Computed values

compound	space group	case	method	remark	result
rhombohedral Zr2HfAl4C6	R3m	neutral carbon vacancy (site 1 of 6), cell size N_atoms = 52	r²SCAN	-	density of states within about 0.4 eV of the Fermi level 0.080 states/eV per atom
hexagonal MoWTaP3	P-6m2	-	rev-vdW-DF2	-	density of states within about 0.4 eV of the Fermi level 0.429 states/eV per atom
hexagonal Sn2Zn3Au2	P6_3/mmc	indium incorporated on the tin sublattice, 1 of 12 replaced	HISS	-	density of states within about 0.4 eV of the Fermi level 0.263 states/eV per atom
tetragonal WTi2	I4/mmm	neutral titanium antisite on the tungsten site, cell size N_atoms = 27	HSE	-	density of states within about 0.4 eV of the Fermi level 1.083 states/eV per atom
WC-type molybdenum monophosphide	-	-	r²SCAN	-	density of states within about 0.4 eV of the Fermi level 0.386 states/eV per atom
D03-ordered triiron aluminide	-	chromium incorporated on the iron sublattice (next to 8 Fe), 1 of 24 replaced	GGA-PBEsol	doubtful	density of states within about 0.4 eV of the Fermi level 1.068 states/eV per atom; spin polarisation near the Fermi level -13.10 %; net spin moment of the cell 39.31 μB; largest spin moment on one atom 2.404 μB
monoclinic Al2In4N5As	Cm	neutral nitrogen vacancy (next to 4 In), cell size N_atoms = 36	r²SCAN+rVV10	-	density of states within about 0.4 eV of the Fermi level 0.149 states/eV per atom
HfRh6Ge3P	P-6m2	As substituting for Ge, 1 in 9	TM	-	density of states within about 0.4 eV of the Fermi level 0.482 states/eV per atom
cubic WLiF6	Fm-3m	oxygen incorporated on the fluorine sublattice, 1 of 24 replaced	r²SCAN	-	density of states within about 0.4 eV of the Fermi level 0.828 states/eV per atom
orthorhombic AuNi2La2	Cmmm	-	DFT-LDA	-	density of states within about 0.4 eV of the Fermi level 0.785 states/eV per atom
tetragonal IrTi3O	I4/mcm	antimony incorporated on the iridium sublattice, 1 of 8 replaced	r²SCAN+rVV10	-	density of states within about 0.4 eV of the Fermi level 0.747 states/eV per atom
orthorhombic Ta3B4	Immm	ruthenium incorporated on the tantalum sublattice (7-fold site), 1 of 15 replaced	vdW-DF-cx	-	density of states within about 0.4 eV of the Fermi level 0.304 states/eV per atom
tetragonal CoRu3V4	P4/mmm	molybdenum incorporated on the ruthenium sublattice (8-fold site), 1 of 12 replaced	r²SCAN+rVV10	-	density of states within about 0.4 eV of the Fermi level 0.934 states/eV per atom; spin polarisation near the Fermi level 48.23 %; net spin moment of the cell 14.96 μB; largest spin moment on one atom 1.513 μB
tetragonal Ir8Nb2PbMg5	P4/mmm	distant dopant pair	GGA-PBEsol	doubtful: the average over energy may be far from the value at the Fermi level itself, and can even change the other way	density of states within about 0.4 eV of the Fermi level 0.410 states/eV per atom
Ti3Pd5	P4/mmm	Li substituting for Ti (next to 9 Pd and 5 Ti), 1 in 12	HSE	-	density of states within about 0.4 eV of the Fermi level 0.456 states/eV per atom
Mg3Sc9O2	P-3m1	Ca substituting for Mg (site 2 of 2), 1 in 6	GGA-PBEsol	-	density of states within about 0.4 eV of the Fermi level 1.103 states/eV per atom